PET-OMat-S (machine-learned potential) predicts that PtPdNi2Ge4 in Pm has a formation enthalpy of -0.34 eV atom⁻¹.
PBE+D3(BJ) gives MoW2VS8 in P3m1 (at 1 GPa) a magnetization M of 0.06 μ_B/atom.